When the (010) surface of MgZn3O4 (space group Cm) (6.5 Å film) is calculated with MACE-MPA-0+D3(BJ) (machine-learned potential), the γ_surf is 1.34 J m-2. When a (112̄0)-oriented surface of rhombohedral GeSiCSn (space group R3m, rhombohedral) (11.2 Å thick layer) is calculated with DFT (PBE) (remark: doubtful: it includes the strain energy of another functional's geometry), the γ_surf is 1.01 J m-2. We ran vdW-DF-cx on a (001)-oriented surface of β-cobalt (5.2 Å thick layer) (remark: doubtful: it includes the strain energy of another functional's geometry) and found that its γ_surf is 3.40 J m-2. Experiment gives Co (Fm-3m) a mean surface energy of 1.95 J/m² (solid-vapour, near melting point). When a (112̄0)-oriented surface of alpha-lithium aluminum oxide (space group R3̄m, rhombohedral) (7.1 Å thick layer) is calculated with PBEsol+D3(BJ) (remark: doubtful: it includes the strain energy of another functional's geometry), the γ_surf is 2.94 J m-2. When a (112̄0)-oriented surface of rhombohedral In₂PSb (space group R3m, rhombohedral) (6.6 Å thick layer) is calculated with DFT (PBE) (remark: doubtful: it includes the strain energy of another functional's geometry), the γ_surf is 0.39 J m-2. When a (101)-oriented surface of tetragonal PtCuAl₄ (space group P4/mmm, tetragonal) (13.4 Å thick layer) is calculated with DFT (PBEsol), the γ_surf is 1.35 J m-2. When the (11-20) surface of Sn2Si3C4Ge (space group P3m1) (6.9 Å film) is calculated with DFT (r2SCAN) (remark: doubtful: it includes the strain energy of another functional's geometry), the γ_surf is 1.30 J m-2. We ran CHGNet 0.3.0 (machine-learned potential) on the (001) surface of rutile MnF2 (space group P42/mnm) (6.6 Å film) (remark: not the ground state) and found that its γ_surf is 0.47 J m-2.